| compound | system | functional | remark | result |
|---|---|---|---|---|
| SiClF on Si/Ti-terminated Ti5Si3(0001) | - | optB88-vdW//rev-vdW-DF2 | the same calculation in rev-vdW-DF2 missed its lab check; the program warned about an electronic state | formation energy relative to HF(g), SiH4(g), HCl(g) and H2(g) -3.80 eV |
| O_i defect in amorphous In-Ga-Zn oxide, cation ratio In:Ga:Zn = 1:3:6 | at a site where it rests at charge 0 as a peroxide ion, with O bonded to Ga at 1.94 Å, Ga at 1.97 Å, Zn at 2.35 Å, and O bonded to Zn at 2.06 Å, Zn at 2.32 Å, Zn at 2.49 Å, Fermi level at the conduction band minimum, against ½O2 | DFT-HSE06 | a learned potential made the glass; not checked against measurements, and a related check on crystals missed; a single hole may be bound too weakly; one site in one model; a lower form of another sort isn't counted | defect formation energy, q = -1 0.21 eV |
| chlorine incorporated in place of oxygen in an amorphous In-Zn-O network (In-to-Zn ratio of 5 to 1) | averaged over sites, Fermi level at E_C, chemical potentials from ½Cl2 and ½O2 | HSE06 (relaxed in HSE06) | a learned potential made the glass; not checked against measurements; some sites trap no further electrons | defect formation energy, q = +1 0.89 eV |
| cyclo-C(CHCH)CHCHCHCH_ads at the Rh(211) surface | - | optB88-vdW//rev-vdW-DF2 | the same calculation in rev-vdW-DF2 missed its lab check | formation energy w.r.t. CH4(g) + H2(g) 5.78 eV |
| O_i in a-InGaZnO4 (quench rate 3 K/ps) | at a site where it rests at charge 0 as a peroxide ion, with O bonded to Ga at 1.89 Å, Zn at 2.01 Å, Ga at 2.27 Å, and O bonded to Ga at 1.96 Å, Zn at 2.26 Å, Fermi level at the conduction band minimum, against ½O2 | DFT-HSE06 | a learned potential made the glass; not checked against measurements, and a related check on crystals missed; one site in one model | defect formation energy, q = 0 1.23 eV; defect formation energy, q = -2 -0.73 eV |
| atomic Mo adsorbed on Mo(321) precovered with 16.2 Si per nm² | 1.11 nm² cell | optB88-vdW//rev-vdW-DF2 | the same calculation in rev-vdW-DF2 missed its lab check on clean surfaces; the surface itself rearranges; the layer rearranges into a higher form than its reference, and a lower one may exist | formation energy relative to Mo(s) 0.20 eV; adsorption energy penalty vs. the clean surface (positive = weaker binding) -0.30 eV |
| CH2C(CH)NH2 on Mo/N-terminated β-Mo2N(001) | - | optB88-vdW//rev-vdW-DF2 | the same calculation in rev-vdW-DF2 missed its lab check; the program warned about an electronic state | formation energy (gas-phase references: CH4, NH3, H2) 1.40 eV |
| Ru(CO)3/Ru(10-15) adsorption system | - | RPBE//rev-vdW-DF2 | the same calculation in rev-vdW-DF2 missed its lab check | reaction energy to form it from solid ruthenium and gaseous CH4, H2O and H2 4.07 eV |
| WCl2 adsorbed on Si-terminated tetragonal WSi2(112) | - | r2SCAN+rVV10//rev-vdW-DF2 | the same calculation in rev-vdW-DF2 missed its lab check | formation energy, ΔE_form, using solid W, HCl gas and H2 gas as references -2.42 eV |
| Mo(PF3)* on the Si-terminated hexagonal MoSi2(10-11) surface | - | rev-vdW-DF2 | this method missed its lab check | reaction energy to form it from solid molybdenum and gaseous HF, PH3 and H2 -1.60 eV |
| nitrogen incorporated in place of oxygen in an amorphous In-Ga-O network (In-to-Ga ratio of 1 to 5) | O site, pre-defect bonds to Ga of 1.84/1.90/1.98 Å, E_F = E_C, vs. ½N2 and ½O2 | DFT-r2SCAN | a learned potential made the glass; not checked against measurements, and a related check on crystals missed; a single hole may be bound too weakly; one site in one model | defect formation energy, q = 0 4.52 eV |
| SiCl/Ir(111) adsorption system | - | RPBE//rev-vdW-DF2 | the same calculation in rev-vdW-DF2 missed its lab check | formation energy (gas-phase references: SiH4, HCl, H2) -2.50 eV |